r²SCAN-L run on strontium palladium indium silicide (SrPd₂InSi) [P4/nmm], neutral Pd self-interstitial, 30-atom host supercell finished: density of states within about 0.4 eV of the Fermi level = 0.500 states/eV per atom
DFT (LDA) run on Hf₃VC₂As₂ [P3m1], neutral H interstitial defect, 32-atom host supercell finished: density of states within about 0.4 eV of the Fermi level = 0.417 states/eV per atom
optB88-vdW run on BaPtSn₃ intermetallic [I4mm], Sb-for-Sn substitution (8-fold site), 1 of 15 replaced finished: density of states within about 0.4 eV of the Fermi level = 0.352 states/eV per atom
hybrid DFT (HSE06) run on Ti6TaIn5 [Cmmm], Sn substituting for In (site 1 of 3), 20% Sn finished: density of states within about 0.4 eV of the Fermi level = 0.611 states/eV per atom
DFT-PBEsol run on ScTiCu₄Ga₂ intermetallic [P4/mmm] finished: density of states within about 0.4 eV of the Fermi level = 0.626 states/eV per atom, spin polarisation near the Fermi level = 13.32 %, largest spin moment on one atom = 0.288 μB
DFT-PBEsol run on ordered ScMnSi₀.₂₅Ge₀.₇₅ [Pm] (remark: not the ground state) finished: density of states within about 0.4 eV of the Fermi level = 0.885 states/eV per atom, spin polarisation near the Fermi level = -22.88 %, largest spin moment on one atom = 2.199 μB, energy of mixing from ScMnSi and ScMnGe in the Pnma structure = 1.426 meV/atom
r²SCAN+rVV10 run on NbRuFePt intermetallic [Pmmm], neutral Ru-on-Nb antisite, 32-atom host supercell finished: density of states within about 0.4 eV of the Fermi level = 0.662 states/eV per atom, spin polarisation near the Fermi level = -24.35 %, net spin moment of the cell = 22.94 μB, largest spin moment on one atom = 3.017 μB
AM05 run on Li₂MgIn intermetallic [Fm3̄m], Na-for-Li substitution, 1 of 16 replaced finished: density of states within about 0.4 eV of the Fermi level = 0.310 states/eV per atom
AM05 run on strontium titanium vanadium oxide (SrTiVO₅) [C2/c] finished: density of states within about 0.4 eV of the Fermi level = 0.399 states/eV per atom, spin polarisation near the Fermi level = 58.50 %, largest spin moment on one atom = 0.677 μB
EV93 run on LaZn₂Al₂ intermetallic [I4/mmm], neutral Zn-on-La antisite, 25-atom host supercell finished: density of states within about 0.4 eV of the Fermi level = 0.342 states/eV per atom
hybrid DFT (HSE06) run on cerium nickel arsenide (CeNiAs) [P6̄m2], Si-for-As substitution, 1 of 8 replaced finished: density of states within about 0.4 eV of the Fermi level = 0.274 states/eV per atom, spin polarisation near the Fermi level = 12.36 %, net spin moment of the cell = 7.992 μB, largest spin moment on one atom = 0.981 μB
hybrid DFT (HSE06) run on MnAl6 [Cmcm], Sb substituting for Al (site 1 of 3), 1 in 24 finished: density of states within about 0.4 eV of the Fermi level = 0.198 states/eV per atom
hybrid DFT (HSE06) run on RuSb [Pnma] finished: density of states within about 0.4 eV of the Fermi level = 0.656 states/eV per atom
rMS-RPBEl run on indium tin bismuth antimonide (In₄Sn₄BiSb₃) [P4̄3m] (remark: doubtful) finished: density of states within about 0.4 eV of the Fermi level = 0.345 states/eV per atom
HISS run on ordered Ta₀.₆Nb₀.₄N [P6̄m2] finished: density of states within about 0.4 eV of the Fermi level = 0.026 states/eV per atom
hybrid DFT (HSE06) run on Pt3Al [Pm-3m], Pb substituting for Al, 1 in 8 finished: density of states within about 0.4 eV of the Fermi level = 0.473 states/eV per atom
HISS run on V6MnIn [Pm-3], Ti substituting for Mn, 1 in 4 finished: density of states within about 0.4 eV of the Fermi level = 0.711 states/eV per atom
optB88-vdW run on LaNiP [P63/mmc], Pd substituting for Ni, 1 in 12 finished: density of states within about 0.4 eV of the Fermi level = 0.570 states/eV per atom
DFT-PBEsol run on LaYAg₂ intermetallic [Fm3̄m] finished: density of states within about 0.4 eV of the Fermi level = 0.982 states/eV per atom
DFT-PBEsol run on PtPdAgGa [P4mm], neutral Ga vacancy, 32-atom cell finished: density of states within about 0.4 eV of the Fermi level = 0.277 states/eV per atom
DFT (r2SCAN) run on Hf5Ge4 [P63/mcm], neutral Ge vacancy (8-fold site), 36-atom cell finished: density of states within about 0.4 eV of the Fermi level = 0.444 states/eV per atom
BEEF-vdW run on La₆Sb₅Se [C2/m], Y-for-La substitution (site 1 of 2), 1 of 18 replaced finished: density of states within about 0.4 eV of the Fermi level = 0.297 states/eV per atom
DFT-PBEsol run on calcium rhodium nickel germanide (Ca₂RhNiGe₂) [P4̄m2], Pt-for-Rh substitution, 1 of 4 replaced finished: density of states within about 0.4 eV of the Fermi level = 0.759 states/eV per atom
r²SCAN+rVV10 run on Hf2Co6B [P4/mmm], V substituting for Hf, 1 in 8 (remark: doubtful) finished: density of states within about 0.4 eV of the Fermi level = 0.480 states/eV per atom, spin polarisation near the Fermi level = -68.29 %, net spin moment of the cell = 10.92 μB, largest spin moment on one atom = 1.206 μB